DFT results

Formula	System	Method	Nearest-neighbour Si–C distance, charge state +1 [Å]	Nearest-neighbour Si–C distance, charge state 0 [Å]	Nearest-neighbour Si–C distance, charge state -1 [Å]	Nearest-neighbour Si–C distance, charge state -2 [Å]
diamond (carbon)	silicon interstitial	HSE06	1.70	1.70	1.64	1.59